DFT results

1. CdZn2As2 in R-3m: r2SCAN+rVV10 electronic DOS in a window of about ±0.2 eV centered on the Fermi energy 0.208 states/eV per atom
2. Ru3Ni2Al5 in P2/m: DFT (r2SCAN) bulk resistivity at room temperature 6.0 μΩ·cm
3. ordered LiMg0.5Cd0.5 in Fm-3m, on the lattice of Li2MgIn: HSE12s calculated energy band gap 0.00 eV
4. Ta4Pd in Fmmm: EAM (force field) (remark: doubtful: it relaxed to a cell whose proportions differ from the given one's by over 8%) bulk modulus B0 179 GPa
5. Mg3CdHg2S6 in C2/m: DFT-PBEsol CBM effective mass 0.26 m_0
6. Mg2HgZn2Te5 in R3m, +6.75% shear strain between [0001] and [11-20]: PET-OMAD-S (machine-learned potential) lowest zone-center optical phonon frequency (negative if imaginary) 15.74 cm-1
7. tetragonal CHN in I4mm, at 6 GPa: rVV10 calculated minimum direct energy gap 5.349 eV
8. Pb2HgSnS4 in Pmm2: SCAN+rVV10 electronic DOS in a window of about ±0.2 eV centered on the Fermi energy 0.111 states/eV per atom
9. CsRb2NbSe3Te in Cm, +3% uniaxial strain along [010]: AM05 V/N 40.7 Å3/atom
10. C2ClNO in P-1, at 3 GPa: PET-OMAD-S+D3(BJ) (machine-learned potential) (remark: without LO-TO splitting) highest Γ-point phonon frequency 2266 cm-1
11. Mg6Pd2Ga in P-3m1: PET-MAD-S 1.6 (machine-learned potential) elastic constant C44 14.90 GPa, Poisson's ratio (Hill) 0.342, longitudinal wave velocity of the polycrystalline aggregate 4.430 km s⁻¹, isotropic aggregate VS 2.172 km s⁻¹, θD^el 277.2 K
12. Ir3CuAl4 in P4/mmm: AM05 electronic DOS in a window of about ±0.2 eV centered on the Fermi energy 0.333 states/eV per atom